Simulation summary

Compound	System	Functional	Remark	Initial-state Ga 1s binding-energy shift (relative to its element's mean in the defect-free film) [eV]	Initial-state Ga 1s binding-energy shift (relative to the same atom without the defect) [eV]
amorphous multicomponent oxide with In, Ga and Zn cations in a mole ratio of 2:1:1	Ga atom (bonded to 4 O; 2.56 Å from the defect) at interstitial H (charge +1; as a hydroxyl; nearest metals In at 2.4 Å, In at 2.5 Å, Ga at 2.6 Å, In at 2.8 Å and In at 3.0 Å)	DFT-r2SCAN	not checked against measurements; a learned potential made the glass; without the cell's charged background, about 0.2 eV higher per unit of positive charge; with the core hole its sign may differ	0.29	0.10
InGaZnO$_4$ (amorphous, quench rate = 3 K/ps)	Ga atom (bonded to 4 O; 3.60 Å from the defect) at an O vacancy holding one H (charge -1; as H on metal; the missing O was bonded to 3 In; nearest metals In at 1.9 Å, In at 1.9 Å, In at 2.0 Å, Zn at 2.9 Å and Ga at 3.5 Å)	DFT-r2SCAN	not checked against measurements; a learned potential made the glass; metals trap two of the electrons, and in HSE06 such forms are almost never as stable as charge +1; includes a lasting rearrangement of the glass; without the cell's charged background, about 0.2 eV higher per unit of positive charge; with the core hole its sign may differ	-0.55	-0.11
amorphous ternary oxide containing indium and gallium in a mole ratio of 1 to 5	Ga atom (bonded to 4 O; 2.98 Å from the defect) at interstitial H (charge -1; as a hydroxyl; nearest metals Ga at 2.3 Å, Ga at 2.4 Å, In at 2.6 Å, Ga at 2.8 Å and Ga at 3.0 Å)	DFT-r2SCAN	not checked against measurements; a learned potential made the glass; metals trap two of the electrons, and in HSE06 such forms are almost never as stable as charge +1; without the cell's charged background, about 0.2 eV higher per unit of positive charge; with the core hole its sign may differ	0.34	-0.15
amorphous multicomponent oxide with In, Ga and Zn cations in a mole ratio of 4:1:1	Ga atom (bonded to 4 O; to 5 O without the defect; 2.37 Å from the defect) at an O vacancy holding one H (charge +1; as H on metal; the missing O was bonded to 3 In and 1 Ga; nearest metals In at 2.2 Å, In at 2.2 Å, In at 2.3 Å, Ga at 2.4 Å and In at 3.1 Å)	DFT-r2SCAN	not checked against measurements; a learned potential made the glass; without the cell's charged background, about 0.2 eV higher per unit of positive charge; with the core hole its sign may differ	0.18	0.28
amorphous form of Ga$_2$O$_3$	Ga atom (bonded to 4 O; 3.88 Å from the defect) at an O vacancy (charge 0; the missing O was bonded to 3 Ga; nearest metals Ga at 1.3 Å, Ga at 1.7 Å, Ga at 2.4 Å, Ga at 3.3 Å and Ga at 3.7 Å)	DFT-r2SCAN	not checked against measurements; a learned potential made the glass; with the core hole its sign may differ	-0.29	-0.47
amorphous Ga-Zn oxide (Ga:Zn = 5:1)	Ga atom (bonded to 4 O; 3.49 Å from the defect) at interstitial H (charge +1; as a hydroxyl; nearest metals Zn at 2.4 Å, Ga at 2.6 Å, Ga at 2.6 Å, Zn at 2.8 Å and Zn at 2.8 Å)	DFT-r2SCAN	not checked against measurements; a learned potential made the glass; without the cell's charged background, about 0.2 eV higher per unit of positive charge; with the core hole its sign may differ	-0.34	0.04
amorphous Ga-Zn oxide (Ga:Zn = 1:1)	Ga atom (bonded to 4 O; 2.56 Å from the defect) at interstitial H (charge +1; as a hydroxyl; nearest metals Ga at 2.4 Å, Ga at 2.6 Å, Zn at 2.6 Å, Zn at 2.6 Å and Zn at 2.6 Å)	DFT-r2SCAN	not checked against measurements; a learned potential made the glass; includes a lasting rearrangement of the glass; without the cell's charged background, about 0.2 eV higher per unit of positive charge; with the core hole its sign may differ	0.15	-0.42
amorphous ternary oxide containing indium and gallium in a mole ratio of 1 to 1	Ga atom (neighbours O at 1.80, 1.83 and 1.86 Å; H at 1.70 Å; nearest metal Ga at 3.18 Å; 1.7 Å from the defect) at an O vacancy holding two H (charge +2; as one H on metal and a hydroxyl; the missing O was bonded to 1 In and 2 Ga; nearest metals Ga at 1.8 Å, Ga at 1.9 Å, In at 2.4 Å, Ga at 3.4 Å and In at 3.8 Å)	DFT-r2SCAN	not checked against measurements; a learned potential made the glass; without the cell's charged background, about 0.2 eV higher per unit of positive charge; with the core hole its sign may differ	0.95	0.93
amorphous multicomponent oxide with In, Ga and Zn cations in a mole ratio of 1:1:2	Ga atom (bonded to 5 O; to 4 O without the defect; 2.51 Å from the defect) at interstitial H (charge -1; as a hydroxyl; nearest metals Ga at 2.5 Å, In at 2.7 Å, Ga at 2.8 Å, In at 3.0 Å and Zn at 3.1 Å)	DFT-r2SCAN	not checked against measurements; a learned potential made the glass; the structure isn't a minimum in HSE06; metals trap two of the electrons, and in HSE06 such forms are almost never as stable as charge +1; includes a lasting rearrangement of the glass; without the cell's charged background, about 0.2 eV higher per unit of positive charge; with the core hole its sign may differ	0.59	0.43
amorphous multicomponent oxide with In, Ga and Zn cations in a mole ratio of 1:4:1	Ga atom (bonded to 5 O; 2.83 Å from the defect) at an O vacancy holding one H (charge -1; as H on metal; the missing O was bonded to 3 Ga; nearest metals Ga at 1.8 Å, Ga at 2.2 Å, Ga at 2.4 Å, Ga at 2.8 Å and Zn at 3.2 Å)	DFT-r2SCAN	not checked against measurements; a learned potential made the glass; it may ionize in a larger cell; metals trap two of the electrons, and in HSE06 such forms are almost never as stable as charge +1; without the cell's charged background, about 0.2 eV higher per unit of positive charge; with the core hole its sign may differ	0.01	-0.16
amorphous multicomponent oxide with In, Ga and Zn cations in a mole ratio of 2:2:1	Ga atom (with a share of the trapped electrons; neighbours O at 1.87, 1.89 and 1.94 Å; nearest metal In at 2.65 Å; 4.68 Å from the defect) at interstitial H (charge -1; as a hydroxyl; nearest metals Ga at 2.3 Å, In at 2.5 Å, In at 2.7 Å, In at 2.9 Å and Zn at 3.2 Å)	DFT-r2SCAN	not checked against measurements; a learned potential made the glass; metals trap two of the electrons, and in HSE06 such forms are almost never as stable as charge +1; without the cell's charged background, about 0.2 eV higher per unit of positive charge; with the core hole its sign may differ	0.11	-0.30
amorphous multicomponent oxide with In, Ga and Zn cations in a mole ratio of 1:2:1	Ga atom (bonded to 4 O; 3.88 Å from the defect) at an O vacancy holding two H (charge 0; as two H on metals; the missing O was bonded to 3 In; nearest metals In at 2.1 Å, In at 2.1 Å, In at 2.1 Å, Ga at 3.2 Å and Zn at 3.7 Å)	DFT-r2SCAN	not checked against measurements; a learned potential made the glass; with the core hole its sign may differ	0.00	0.03
amorphous ternary oxide containing indium and gallium in a mole ratio of 1 to 2	Ga atom (bonded to 5 O; 2.93 Å from the defect) at interstitial H (charge -1; as a hydroxyl; nearest metals Ga at 2.5 Å, In at 2.6 Å, Ga at 2.6 Å, In at 2.8 Å and Ga at 2.9 Å)	DFT-r2SCAN	not checked against measurements; a learned potential made the glass; metals trap two of the electrons, and in HSE06 such forms are almost never as stable as charge +1; includes a lasting rearrangement of the glass; without the cell's charged background, about 0.2 eV higher per unit of positive charge; with the core hole its sign may differ	0.13	0.27
amorphous ternary oxide containing indium and gallium in a mole ratio of 3 to 1	Ga atom (bonded to 4 O; 4.00 Å from the defect) at an O vacancy (charge +2; the missing O was bonded to 4 In; nearest metals In at 2.4 Å, In at 2.5 Å, In at 2.6 Å, In at 3.1 Å and In at 3.2 Å)	DFT-r2SCAN	not checked against measurements; a learned potential made the glass; includes a lasting rearrangement of the glass; without the cell's charged background, about 0.2 eV higher per unit of positive charge; with the core hole its sign may differ	-0.03	0.06
amorphous In-Ga-Zn oxide (In:Ga:Zn = 2:3:1)	Ga atom (bonded to 5 O; 3.11 Å from the defect) at an O vacancy holding two H (charge 0; as two H on metals; the missing O was bonded to 1 In and 2 Ga; nearest metals Ga at 1.8 Å, In at 2.1 Å, Ga at 2.5 Å, Zn at 3.3 Å and Ga at 3.4 Å)	DFT-r2SCAN	not checked against measurements; a learned potential made the glass; with the core hole its sign may differ	-0.41	-0.07
amorphous ternary oxide containing gallium and zinc in a mole ratio of 2 to 1	Ga atom (bonded to 4 O; 3.55 Å from the defect) at an O vacancy holding one H (charge -1; as H on metal; the missing O was bonded to 3 Ga; nearest metals Ga at 1.9 Å, Ga at 1.9 Å, Ga at 2.3 Å, Zn at 3.2 Å and Ga at 3.3 Å)	DFT-r2SCAN	not checked against measurements; a learned potential made the glass; metals trap two of the electrons, and in HSE06 such forms are almost never as stable as charge +1; without the cell's charged background, about 0.2 eV higher per unit of positive charge; with the core hole its sign may differ	0.65	0.08